First-principles data

At the r2SCAN+D3(BJ)-ATM level, the (11-20) surface of TaAs (P63/mmc) (10.0 Å film) shows a theoretical band gap of 0.00 eV.
According to HISS, RaAs2O6(10-11) (P-31m) (slab thickness = 10.4 Å) has an ionization energy of 8.44 eV.
At the PBEsol level, the neutral C_i defect in PdCu (R-3m) (Pd-rich limit, 32-atom supercell) (remark: doubtful) shows a defect formation energy of 1.66 eV.
At the PBEsol level, Y4AgZn (P4/mmm) shows a density of states within about 0.2 eV of the Fermi level of 1.418 states/eV per atom, a shear modulus (Hill average) of 28.96 GPa, a Young's modulus (Hill average) of 73.90 GPa, an elastic constant C11 of 82.11 GPa, an elastic constant C12 of 41.85 GPa and an elastic constant C13 of 41.37 GPa.